Cu2SiSeS2 (No. 44), vanadium at the copper position
functional: r2SCAN with HSE06 band edges
remark: further charges may be stable
300 K emission peak width (FWHM) for capture of a CBM electron by the +2 charge state: 0.24 eV